Within HISS, F-decorated O vacancy near the interface of amorphous SiO₂ on amorphous InGaZnO₄ (interface model 2) (0.4 Å into the a-SiO₂ from interface 1) (remark: one site in one model; one charge is only metastable; includes a wider rearrangement of the stack; the same calculation in HSE06 missed its lab check) is found to have a +1/0 CTL referenced to the VBM of amorphous InGaZnO₄ of 5.35 eV and a +1/-1 CTL referenced to the VBM of amorphous InGaZnO₄ of 4.36 eV. a near-interface O vacancy with both H and F added, for a-Al₂O₃ on a-InGaZnO₄ (2.4 Å into the a-InGaZnO₄ from interface 1) was studied in HISS (remark: one site in one model; one charge is only metastable; the glass itself may hold the carrier; the same calculation in HSE06 missed its lab check), where its +2/0 CTL referenced to the VBM of amorphous InGaZnO₄ equals 3.82 eV.